Compound; Symmetry; Case; Method; Remark; Result
cubic ordered In0.25Al0.75As; P-43m, No. 215; Ta interstitial, ordered alloy, chemical potentials referenced to the elemental phases; rev-vdW-DF2 with HSE06 band edges; "a lower state may be missing; not checked against measurements"; "E_form (E_F at midgap) 3.98 eV; preferred defect charge q with the electron chemical potential at mid-gap 1 e"
adsorbed tantalum cluster of 3 atoms on single-layer MoTe2; -; minimum-energy surface-parallel geometry; r2SCAN+rVV10; the program warned about an electronic state; "shortest Ta-Ta distance in the cluster 2.56 Å; d_min to surface Te 2.65 Å; net atomic charge summed over the cluster, Bader method 1.54 e; Hirshfeld-partitioned net spin moment on the supported cluster 0.9 μ_B; cluster–support adhesion energy, E_adh (gas-phase cluster fixed in the adsorbed geometry as reference, positive for binding) 4.43 eV"
diamond (carbon); -; Be at a substitutional site adjacent to Ge at a substitutional site, most stable geometry for each charge state; DD-r2SCAN; -; "lowest eigenvalue of the elastic dipole tensor in charge state 0 (positive for lattice expansion) 7.5 eV; P_2 (q = 0), elastic dipole tensor eigenvalue with P_1 ≤ P_2 ≤ P_3 (positive for expansion) 44.7 eV; largest principal value of the elastic dipole tensor in charge state 0 (positive for lattice expansion) 44.7 eV"
rutile germanium(IV) oxide; -; Au interstitial, lowest-energy structure on the migration pathway; HSE06; not checked against measurements; "P_min (q = +3, E_F at VBM), lowest principal value of the elastic dipole tensor P_ij (P > 0 for expansion) 33.4 eV; elastic dipole P_mid (intermediate eigenvalue, positive for outward expansion of the crystal), charge +3, E_F = VBM 43.4 eV; elastic dipole tensor, max. principal value (q = +3, E_F at VBM, > 0 for expansion) 46.2 eV"
cubic CdTe (cadmium(II) telluride); F-43m, No. 216; fully relaxed (001)[100] shear deformation; PBEsol; not checked against measurements; engineering shear strain γ at the ideal shear strength 26.2 %
bare GaSb(110) surface; -; neutral Zn atom on Ga's site, surface cell area 1.58 nm²; HSE06-D3(BJ)//r2SCAN+rVV10; "r2SCAN+rVV10 missed its lab check; its electronic state is in doubt"; "segregation energy from the 6th layer to the outermost layer, negative when segregation is favoured -0.03 eV; ΔE_seg from layer 6 to layer 2, negative when the atom prefers layer 2 0.02 eV; total-energy difference E_3rd layer − E_6th layer -0.01 eV; segregation energy from the sixth to the fourth atomic layer, negative if favourable -0.02 eV"
substitutional Si on an Al site near the amorphous Al2O3/amorphous InGa3Zn2O8 interface; -; z = 1.9 Å into a-Al2O3 (z = 0 at interface 2), bonding neighbors: 4 O; HSE06; one site in one model; "total spin magnetisation in charge state +1 0.00 μ_B; d_min of the Si atom (bond to O, q = +1) 1.581 Å; q_IAO(Si), charge state +1 1.78 e"
a bilayer of PtSSe (S-Pt-Se from the bottom) on PtS2 in AbC AbC stacking; -; sites lettered from the bottom, anions in capitals, strained to a common lattice; LDA; not checked against measurements; "energy of the valence band top measured from the vacuum level above -4.859 eV; conduction band edge E_c relative to the vacuum level on the upper side -4.498 eV"
reaction MoCp(CO)2(NO)* → MoCp(CO)2* + NO* on Mo(111); -; -; harmonic transition-state theory on RPBE//rev-vdW-DF2; "an adsorbate's ring lies on the surface, and has nearly left its metal; it probably has a faster way to split"; "log10 of the rate constant of the forward reaction in s⁻¹ at 200 °C 13.0; log10 of the rate constant of the forward reaction in s⁻¹ at 300 °C 13.0; log10 of the rate constant of the forward reaction in s⁻¹ at 400 °C 13.0"
polar orthorhombic (Pca21) HfO2 with La on 6.25% of the cation sites and compensating vacancies on 1.56% of the O sites; -; (111)-oriented film at -2% epitaxial strain, biaxial, one Hf30La2O63 special quasirandom structure, uniform switching through the Pbcm phase, oxygen ions passing through the cation planes; r2SCAN+rVV10; -; "mean anion displacement between the two polarization states, relative to the cations 0.659 Å; effective charge per anion over the polarization reversal path -2.05 e"
regular silicon-silicon bond near the interface of SiO2 on Si0.75Ge0.25(001) biaxially strained to match silicon; -; 1.6 Å into the Si0.75Ge0.25 from interface 1, total charge 0, reaction: Si-Si + H2S → Si-SH + H-Si; HISS; "one path at one site in one model; an end point may not be fully relaxed; the products have a lower arrangement; not checked against measurements"; ΔE_FS vs. neutral site + H2S(g) 2.05 eV
amorphous Ga-Zn oxide (Ga:Zn = 5:1); -; "O atom (neighbours Ga at 1.81 Å (which has 3 O), Zn at 1.89 Å (4 O), Ga at 2.00 Å (5 O); 2.78 Å from the defect) at an O vacancy holding one H (charge +1; as H on metal; the missing O was bonded to 3 Ga; nearest metals Ga at 1.6 Å, Ga at 2.0 Å, Ga at 3.0 Å, Ga at 3.1 Å and Zn at 3.3 Å)"; r2SCAN ΔSCF; "not checked against measurements; a learned potential made the glass; includes a lasting rearrangement of the glass; without the cell's charged background, about 0.2 eV higher per unit of positive charge"; O 1s core-level binding energy shift relative to the O average in the defect-free film -0.58 eV